Computed values

With r²SCAN, we obtain for Ni2Hf3S6 in P31m a net magnetization of 0.00 μB per atom.